Calculated properties

YCoZn4 (Pmma, #51) / r²SCAN / average QTAIM charge of Y: 1.60 e / average QTAIM charge of Co: -0.64 e / average QTAIM charge of Zn: -0.24 e
LaSn2Ge (P4/mmm, #123) / r²SCAN / average QTAIM charge of La: 1.37 e / average QTAIM charge of Sn: -0.35 e / average QTAIM charge of Ge: -0.67 e